## VMnGa (space group I4mm), -0.75% strain applied along the [001] axis
DFT-r2SCAN results
density of states within about 0.2 eV of the Fermi level: 0.963 states/eV per atom
mean Fermi velocity: 2.382 10⁵ m/s
energy relative to the unstrained cell: 0.438 meV/atom
uniaxial stress, positive in tension: -1.470 GPa

## Y2TiNiCu2Al3 (space group Amm2)
vdW-DF3-opt2 results
density of states within about 0.2 eV of the Fermi level: 0.886 states/eV per atom

## InB3Sb2As2 (space group Amm2)
r²SCAN+D3(BJ) results
density of states within about 0.2 eV of the Fermi level: 0.168 states/eV per atom

## Li2WOF5 (space group Cm)
WC results
density of states within about 0.2 eV of the Fermi level: 0.581 states/eV per atom

## Ti3In (space group I4/mmm)
SOGGA results
density of states within about 0.2 eV of the Fermi level: 0.938 states/eV per atom
mean Fermi velocity: 2.412 10⁵ m/s
Drude plasma energy (mean over directions): 3.205 eV
Drude plasma energy (in the basal plane): 3.708 eV
Drude plasma energy (along c): 1.823 eV
resistivity times mean free path, ρλ (mean over directions): 14.67 10⁻¹⁶ Ω m²

## TiPd2Zn (space group I4/mmm)
rev-vdW-DF2 results
density of states within about 0.2 eV of the Fermi level: 0.707 states/eV per atom
mean Fermi velocity: 1.708 10⁵ m/s

## Mn3GaN (space group Pm-3m)
DFT-r2SCAN results
density of states within about 0.2 eV of the Fermi level: 0.604 states/eV per atom
spin polarisation near the Fermi level: -22.15 %
largest spin moment on one atom: 3.299 μB
experimental value: ordered moment = 2.34 μB (cubic, for Mn, 4.2 K)

## ScPd2Cu (space group P4/mmm)
DFT-HSE06 results
density of states within about 0.2 eV of the Fermi level: 0.277 states/eV per atom
mean Fermi velocity: 3.488 10⁵ m/s

## Ti4Ru3Al (space group Pmmm)
r²SCAN+D3(BJ)-ATM+SOC results
density of states within about 0.2 eV of the Fermi level: 0.428 states/eV per atom

## Ca2PdN2 (space group I4/mmm)
r²SCAN-L results
density of states within about 0.2 eV of the Fermi level: 0.909 states/eV per atom

## BeAlB (space group F-43m)
r²SCAN+SOC results
density of states within about 0.2 eV of the Fermi level: 0.017 states/eV per atom

## ZrTiTe4 (space group C2/m), +2.4% uniaxial strain along [100], other dimensions held
rev-vdW-DF2 results
density of states within about 0.2 eV of the Fermi level: 0.414 states/eV per atom

## CaGa2Al2 (space group P4/nmm)
DFT-r2SCAN results
density of states within about 0.2 eV of the Fermi level: 0.197 states/eV per atom

## Ta7Pt (space group I4/mmm), -1% strain applied along the [100] axis
DFT-HSE06 results
density of states within about 0.2 eV of the Fermi level: 0.585 states/eV per atom
energy relative to the unstrained cell: 1.051 meV/atom
uniaxial stress, positive in tension: -2.046 GPa

## PbH4 (space group C2/c), pressure: 8 GPa
rVV10 results
density of states within about 0.2 eV of the Fermi level: 0.061 states/eV per atom

## Mg4Sc4ZnNi (space group Cmmm)
BEEF-vdW results
density of states within about 0.2 eV of the Fermi level: 0.875 states/eV per atom

## MnNi7 (space group Fm-3m), under biaxial strain of -2.25% in the (001) plane
TM results
density of states within about 0.2 eV of the Fermi level: 1.036 states/eV per atom
spin polarisation near the Fermi level: -61.68 %
largest spin moment on one atom: 3.282 μB

## Nb4C3 (space group R3m)
DFT-r2SCAN results
density of states within about 0.2 eV of the Fermi level: 0.377 states/eV per atom

## Si4CGe3 (space group Amm2), pressure: 9 GPa
GFN1-xTB (tight binding) results
density of states within about 0.2 eV of the Fermi level: 0.171 states/eV per atom

## PtBiTe (space group Pmn2_1), +0.8% strain applied along the [001] axis
DFT (LDA) results
density of states within about 0.2 eV of the Fermi level: 0.528 states/eV per atom

## CrGe (space group P2_13)
MS-PBEl results
density of states within about 0.2 eV of the Fermi level: 0.705 states/eV per atom
spin polarisation near the Fermi level: 2.72 %
largest spin moment on one atom: 1.861 μB

## Co2AgSi2 (space group P4/mbm), constrained to the Co2CuSi2 lattice
LAK results
density of states within about 0.2 eV of the Fermi level: 0.272 states/eV per atom

## NbRu2Al (space group Fm-3m), +1% strain applied along the [111] axis
DFT-r2SCAN results
density of states within about 0.2 eV of the Fermi level: 0.045 states/eV per atom
energy relative to the unstrained cell: 1.468 meV/atom
uniaxial stress, positive in tension: 3.195 GPa

## CsCl-type RhIn, under biaxial strain of -1% in the (001) plane
DFT-PBEsol results
density of states within about 0.2 eV of the Fermi level: 0.462 states/eV per atom
mean Fermi velocity: 4.926 10⁵ m/s
energy relative to the unstrained cell: -1.996 meV/atom
mean in-plane stress, positive in tension: 1.049 GPa